Computed values

compound, space group, system, method, remark, valence band maximum below the vacuum level [eV]
perovskite YGaO3(001) slab, "Pnma, orthorhombic", 7.9 Å thick film, PBEsol, -, 6.1
ZrBrCl, -, "neutral Br-on-Cl antisite (Br(Cl)) in a sheet, calculated in a cell of 36 atoms", HSE06, -, 4.8
HgZn2S2Se(11-20) slab, "R3m, rhombohedral", 5.9 Å thick film, r²SCAN, -, 6.1
Mo2S3Te, Pmc21, "sheet, 1 layer", sX-LDA, doubtful, 6.5
Hf2Zr3Se7Te3, Cm, "sheet, 1 layer", v2-sregTM, -, 5.1
Sr2AlBiO6, I4/m, "(100) surface, 5.6 Å film", r2SCAN+rVV10, -, 5.3
SrPuO4(11-20) slab, "R-3m, rhombohedral", 3.9 Å thick film, HSE06, -, 5.2
InAsS3, -, 2D sheet, HSEsol, -, 6.1
SrPdTe, I41md, "(110) surface, 4.7 Å film", r2SCAN+rVV10, -, 3.9
FeAsTe, P21/c, "(010) surface, 9.1 Å film", HSE06, -, 5.5
Ba2OsH6, Fm-3m, "(111) surface, 9.2 Å film", N12-SX, -, 3.0
BiGaO3(010) slab, "Pmc2_1, orthorhombic", 11.8 Å thick film, r2SCAN+rVV10, -, 5.5
Na4TlI5(010) slab, "Immm, orthorhombic", 13.2 Å thick film, PBEsol, -, 5.5
LaBiO2Se(010) slab, "P2_1/m, monoclinic", 6.1 Å thick film, PBEsol+D3, -, 4.2
NaRhS2, P-3m1, "(11-20) surface, 5.4 Å film", HSE06, -, 5.1
Cs2Ge3Te5(010) slab, "C2/m, monoclinic", 8.7 Å thick film, r2SCAN+rVV10, -, 4.3
K3OBr, P4/mbm, "(100) surface, 7.3 Å film", r²SCAN, -, 2.1
SbAt3, "R-3, rhombohedral", "2D sheet, layer number N = 1", v2-sregTM, -, 5.9
ordered Ba0.5Sr0.5RuO3(100) slab, "I-42m, tetragonal", 8.3 Å thick film, HSE06, -, 5.1
ordered SrS0.8Se0.2(100) slab, "C2/m, monoclinic", 6.1 Å thick film, r2SCAN+D3(BJ)-ATM, -, 3.6
ordered SnS0.5Se0.5, "Pmc2_1, orthorhombic", "2D sheet, thickness of 2 layers", HSE06@PBE, doubtful, 4.6
Cs2AgAuCl6, I4/mmm, "(100) surface, 14.4 Å film", HSE06, -, 7.0
K2PtSb2(100) slab, "Cmcm, orthorhombic", 13.8 Å thick film, r²SCAN, -, 3.0
MgCd2Se3(10-10) slab, "P-3m1, trigonal", 10.3 Å thick film, HSEsol, -, 5.4
Ga4AlAs5, Cm, "(010) surface, 8.1 Å film", r2SCAN+D3(BJ), -, 5.3
InGa5TeSe5, -, 2D sheet, LDA, doubtful, 5.7
ordered W0.5Mo0.5SeTe, -, "neutral Te-site vacancy (V(Te)) in a sheet, calculated in a cell of 36 atoms", PBEsol, doubtful, 5.0
ordered Cd0.4Zn0.6S0.4Se0.6(11-20) slab, "R3m, rhombohedral", 6.0 Å thick film, HISS, -, 6.7
Ca2SnO4(100) slab, "Pbam, orthorhombic", 14.3 Å thick film, r²SCAN, -, 5.8
ZrS2I2, "C2/m, monoclinic", "2D sheet, thickness of 2 layers", r2SCAN+D3(BJ)-ATM, -, 6.3
TiSn4S9Se, Cm, "sheet, 2 layers", vdW-DF-cx, -, 6.1
ordered In0.8Al0.2N(100) slab, "I-4m2, tetragonal", 6.9 Å thick film, HSE06, "doubtful: the cells may differ in a second way, such as a distortion that only some of them made, so their differences needn't come from the stated change", 5.8